We ran PBEsol on HSE06 geometries on Tc replacing Al (Tc$_{\mathrm{Al}}$) in 2H-aluminium nitride (charge +2, spin 1, about C3v symmetry, nucleus: Al with 4 N at 1.86 to 1.97 Å, 3.07 Å from the atom with the most spin, mean of 3 alike) and found that its ²⁷Al C$_{Q}$ is 10.3 MHz and its spin density integrated over the atom's Voronoi cell is 0.012 electrons.